DFT results

C substituting for Si at the Σ9 (221)[1-10] symmetric tilt grain boundary in fluorite CoSi2 (substituting on the most compressed Si site, one solute atom per 1.27 nm²) was studied in r2SCAN (remark: not checked against measurements), where its segregation energy from substitutional solution in the CoSi$_2$ bulk (negative when the solute is bound) equals -1.22 eV.
Within r2SCAN, Ti substituting for Co at the coincidence interface of Si-terminated CoSi2(111) with Ta-terminated WC-type TaN(0001) (areal solute density 1/0.86 nm⁻², commensurate 7:12 surface cells, θ = 10.9°, ε(TaN) = -2.2%, -2.2%) (remark: not checked against measurements; an idealized interface, with no sites tried inside the TaN) is found to have a ΔE$_{seg}$ for the lowest-energy segregation site, bulk CoSi$_2$ substitutional reference (negative = attractive) of -0.83 eV.
Within r2SCAN, As substituting for Si at the coincidence interface of Si-terminated CoSi2(111) with β-Si3N4(0001) (substituting for Si 2.3 Å from the interface plane, one solute atom per 0.49 nm², matched at 4:1 surface cells, rotated by 0°, Si3N4 strained by -1.2% and -1.2%) (remark: not checked against measurements; an idealized interface, with no sites tried inside the Si3N4) is found to have a segregation energy from substitutional solution in the CoSi$_2$ bulk (negative when the solute is bound) of 0.12 eV.